## amorphous SiO2 surface at a coverage of 4.1 OH per nm², reacted Hf(OiPr)4 (split into C9H21HfO3 (on O) and C3H7O (on Si)), adsorbate coverage of 0.34 per nm²
r2SCAN on r2SCAN+rVV10 geometries results
remark: one small patch, and a learned potential made the glass; the surface is metastable, as it has a lower form; other products may be lower
adsorbate-induced VL shift vs. the surface before adsorption: -0.34 eV

## bare monoclinic HfO2(-111), intact adsorbed HNMe2, coverage 0.76 per nm²
r2SCAN on r2SCAN+rVV10 geometries results
adsorbate-induced VL shift vs. the surface before adsorption: -0.66 eV